Computed values

rhombohedral InGaAl2O6 (#146), -3.6% biaxial strain in (10-10), no Poisson relaxation; DFT (PBEsol); energy relative to the unstrained cell: 43.11 meV/atom; mean in-plane stress, positive in tension: -20.32 GPa
orthorhombic NaSrTa2O6 (#65), (001) plane strained biaxially by +2%; PET-OMAD-S (machine-learned potential) (remark: doubtful); energy relative to the unstrained cell: 10.45 meV/atom; mean in-plane stress, positive in tension: 7.248 GPa
tetragonal ScInAl2N4 (#82), (001) plane strained biaxially by -1%; DFT-LDA; energy relative to the unstrained cell: 1.443 meV/atom; mean in-plane stress, positive in tension: -1.926 GPa
BaSrTi2O6 (Cm), -0.8% biaxial strain in the (010) plane; MACE-MPA-0 (machine-learned potential); energy relative to the unstrained cell: 1.355 meV/atom; mean in-plane stress, positive in tension: -2.143 GPa
BC8 Si, (001) plane strained biaxially by +3%; DFT (PBEsol); energy relative to the unstrained cell: 18.12 meV/atom; mean in-plane stress, positive in tension: 5.303 GPa
MoSe2, two-dimensional (2D) nanosheet, ε = +1% along the shortest lattice translation, zero transverse strain; PET-MAD-S 1.6 (machine-learned potential); energy relative to the unstrained cell: 0.957 meV/atom; uniaxial stress, positive in tension: 0.966 N/m
rhombohedral RuCo2NiSi8 (#160), (0001) plane strained biaxially by +2.25%; DFT (PBE) (remark: doubtful); energy relative to the unstrained cell: 11.37 meV/atom
monoclinic In3AlSb4 (#6), -1% [100] uniaxial strain; SevenNet-l3i5 (machine-learned potential); energy relative to the unstrained cell: 0.408 meV/atom; uniaxial stress, positive in tension: -0.372 GPa
monoclinic In2O3 (#12), (100) plane strained biaxially by -1%; PET-OMAD-S+D3(BJ) (machine-learned potential); energy relative to the unstrained cell: 2.039 meV/atom; mean in-plane stress, positive in tension: -2.562 GPa
trigonal Ni2In3 (#164), (11-20) plane strained biaxially by +1%; MACE-MPA-0 (machine-learned potential); energy relative to the unstrained cell: 1.812 meV/atom; mean in-plane stress, positive in tension: 1.556 GPa
TiPBr (P-6m2), +1.5% biaxial strain in the (0001) plane; vdW-DF2; energy relative to the unstrained cell: 4.570 meV/atom; mean in-plane stress, positive in tension: 1.838 GPa
β-BiI (#12), +2% [100] uniaxial strain; DFT-LDA; energy relative to the unstrained cell: 0.699 meV/atom; uniaxial stress, positive in tension: 0.286 GPa
orthorhombic CrTiCN (#47), +1.5% [010]/[001] shear strain; MACE-MPA-0 (machine-learned potential); energy relative to the unstrained cell: 0.635 meV/atom; shear stress: 1.512 GPa
marcasite-type OsP2 (Pnnm), +2% uniaxial strain along [100]; DFT (r2SCAN); energy relative to the unstrained cell: 6.741 meV/atom; uniaxial stress, positive in tension: 7.340 GPa
monoclinic W4S5Se3 (#6), (001) plane strained biaxially by +0.5%; PET-OMAD-S+D3(BJ) (machine-learned potential); energy relative to the unstrained cell: 0.794 meV/atom; mean in-plane stress, positive in tension: 1.446 GPa
orthorhombic NiGe2 (#64), (001) plane strained biaxially by -1%; DFT (r2SCAN) (remark: doubtful); energy relative to the unstrained cell: 2.470 meV/atom
hexagonal CoAg3 (#187), (0001) plane strained biaxially by -2%; MACE-MPA-0 (machine-learned potential); energy relative to the unstrained cell: 9.767 meV/atom; mean in-plane stress, positive in tension: -5.091 GPa
orthorhombic SnSiO4 (#65), -1% [100] uniaxial strain; PBE+D3; energy relative to the unstrained cell: 1.223 meV/atom; uniaxial stress, positive in tension: -3.742 GPa
tetragonal TiMo5 (#123), +2% [100] uniaxial strain, lateral dimensions fixed; CHGNet 0.3.0 (machine-learned potential); energy relative to the unstrained cell: 6.357 meV/atom; uniaxial stress, positive in tension: 6.067 GPa
orthorhombic HfSnO4 (#65), +1% [010] uniaxial strain; MACE-MPA-0 (machine-learned potential); energy relative to the unstrained cell: 1.371 meV/atom; uniaxial stress, positive in tension: 3.426 GPa
GaSbBr6, two-dimensional (2D) nanosheet, biaxially strained in plane by +6%; PET-MAD-S 1.6 (machine-learned potential); energy relative to the unstrained cell: 29.05 meV/atom; mean in-plane stress, positive in tension: 1.435 N/m
Li2RhAl (F-43m), +3.6% uniaxial strain along [110]; DFT (r2SCAN) (remark: doubtful); energy relative to the unstrained cell: 6.573 meV/atom
Mg2CdZnO4 (P4mm), -0.8% uniaxial strain along [110]; DFT (PBEsol); energy relative to the unstrained cell: 0.380 meV/atom; uniaxial stress, positive in tension: -1.342 GPa
hexagonal Mg2ZnO3 (#187), (0001) plane strained biaxially by -1%; PET-OMAD-S (machine-learned potential); energy relative to the unstrained cell: 1.824 meV/atom; mean in-plane stress, positive in tension: -2.651 GPa
orthorhombic MgCo2O4 (#59), (100) plane strained biaxially by -3.6%; DFT (r2SCAN); energy relative to the unstrained cell: 31.37 meV/atom; mean in-plane stress, positive in tension: -15.44 GPa
monoclinic Bi4PO4I (#12), (010) plane strained biaxially by +1%; DFT (PBEsol); energy relative to the unstrained cell: 1.113 meV/atom; mean in-plane stress, positive in tension: 1.004 GPa
tetragonal NiCu3Al4 (#123), (110) plane strained biaxially by +0.75%; PET-OMat-S (machine-learned potential); energy relative to the unstrained cell: 0.941 meV/atom; mean in-plane stress, positive in tension: 1.566 GPa
orthorhombic Pb2ZrTiO6 (#25), +2% biaxial strain in (010), no Poisson relaxation; RPBE (remark: doubtful: it includes the strain energy of another functional's geometry); energy relative to the unstrained cell: -6.810 meV/atom
tetragonal In2MnSnTe4 (#121), +1.6% biaxial strain in (001), no Poisson relaxation; MACE-MPA-0 (machine-learned potential); energy relative to the unstrained cell: 1.575 meV/atom; mean in-plane stress, positive in tension: 0.469 GPa
orthorhombic SnGeO4 (#31), (001) plane strained biaxially by -2.4%; DFT (PBE) (remark: doubtful); energy relative to the unstrained cell: 12.12 meV/atom
tetragonal VNbCN (#123), (001) plane strained biaxially by -1.2%; PET-OMAD-S (machine-learned potential); energy relative to the unstrained cell: 6.356 meV/atom; mean in-plane stress, positive in tension: -9.153 GPa
trigonal MgZnO2 (#156), (11-20) plane strained biaxially by -0.75%; DFT (PBE); energy relative to the unstrained cell: 0.839 meV/atom; mean in-plane stress, positive in tension: -1.280 GPa